## additional H atom in a-Ta₇₅Si₂₅, averaged over the simulated samples
r2SCAN results
remark: this method missed its lab check on diffusion barriers; a learned potential made the glass
zero-point correction to the solution energy at the most stable site (from H2 gas): 0.07 eV
zero-point correction to the activation energy of permeation (from H2 gas): 0.07 eV
zero-point correction to the activation energy of diffusion: 0.00 eV

## an extra Ar atom in amorphous TaN, mean over cells
r2SCAN results
remark: not checked against measurements; a most stable site has a host atom moved to another place, and a lower one may have been missed; a learned potential made the glass
zero-point correction to the solution energy at the most stable site (from Ar gas): 0.04 eV

## an extra F atom in amorphous Ti37Al27C36, mean over cells
r2SCAN results
remark: not checked against measurements; a site's energy may be too low, if the glass itself settled; a cell of the glass isn't fully settled; a most stable site has a host atom moved to another place, and a lower one may have been missed; the glass itself settled at a site, which makes this unsure; a learned potential made the glass
zero-point correction to the solution energy at the most stable site (from F2 gas): 0.02 eV